DFT results

compound & system & theory & remark & E$_{th}$ (thermochemical, 0 K) [eV] \\
\hline
fragmentation of gaseous NiI(NH$_{2}$) into NiI and NH$_{2}$⁻ upon electron capture & - & CCSD(T)//ωB97X-D3(BJ) & not checked against measurements & 2.22 \\
gas-phase dissociative electron attachment e⁻ + TiCp(OMe)3 → TiCp(OMe)2 + OCH3⁻ & - & PBE0-D3(BJ)//ωB97X-D3(BJ) & not checked against measurements & 1.98 \\
dissociative electron attachment to gas-phase WClBr2 yielding WBr2⁻ + Cl & - & PBE0-D3(BJ)//ωB97X-D3(BJ) & not checked against measurements; a ground state's spin is unsure & 2.37 \\
ionizing electron–NSi$_{2}$H$_{6}$ collision yielding a rearranged SiH$_{3}$N cation, neutral SiH$_{3}$ and 2 free electrons in the gas phase & parent molecule: disilylaminyl radical & B2GP-PLYP-D3(BJ)//ωB97X-D3(BJ) & not checked against measurements & 11.00 \\
the gas-phase dissociative ionization e⁻ + BH2(PH3) → BH(PH3) + H⁺ + 2 e⁻ & - & r2SCAN-D4//ωB97X-D3(BJ) & not checked against measurements & 17.63 \\
Br atom elimination from AsOBr$_{2}$ upon gas-phase electron capture to leave the AsOBr⁻ anion & - & ωB97M-V//ωB97X-D3(BJ) & not checked against measurements & -1.10 \\
gas-phase dissociative electron attachment e⁻ + Ru(MeCp)H → RuH + MeCp⁻ & - & B2GP-PLYP-D3(BJ)//ωB97X-D3(BJ) & not checked against measurements & 2.44 \\
electron-impact fragmentation of Sc(NH$_{2}$)$_{3}$ gas into the positive ion Sc(NH$_{2}$)$_{2}$⁺ and the negative ion NH$_{2}$⁻ & - & PBE0-D3(BJ)//ωB97X-D3(BJ) & not checked against measurements & 9.42 \\
O atom elimination from MnO$_{2}$ upon gas-phase electron capture to leave the MnO⁻ anion & - & r2SCAN-D4//ωB97X-D3(BJ) & not checked against measurements & 3.59 \\
Br atom elimination from LaOBr upon gas-phase electron capture to leave the LaO⁻ anion & - & B2GP-PLYP-D3(BJ)//ωB97X-D3(BJ) & not checked against measurements & 3.42 \\
gas-phase dissociative ionization e⁻ + AlCl2(dmp) → AlCl2⁺ + dmp + 2 e⁻ & dmp: 3-dimethylaminopropyl & r2SCAN-D4//ωB97X-D3(BJ) & not checked against measurements & 12.40 \\
the gas-phase dissociative electron attachment e⁻ + GeH3(iPr) → GeH3 + iPr⁻ & - & r2SCAN-D4//ωB97X-D3(BJ) & not checked against measurements & 3.14 \\